Computed values

ordered In₀.₅Al₀.₅P in P4̄m2, In-site C, each chemical potential set to the energy per atom of the pure element / rev-vdW-DF2 with HSE06 band edges (remark: not checked against measurements) / formation energy with the Fermi level at midgap: 4.01 eV / q minimizing the formation energy E_f(q) at EF = Eg/2 above the VBM: 1 e